## Hf2ZrNbN4 (R-3m), (11-20) surface, 4.7 Å film
DFT-LDA results
near-Fermi-level density of states (DOS, window half-width ≈ 0.2 eV): 0.641 states/eV per atom

## GaAlSe3, neutral Al_Ga center in a sheet, 60-atom supercell, elemental reference states
DFT-LDA results
remark: doubtful: it includes the strain energy of another functional's geometry
formation enthalpy: -0.67 eV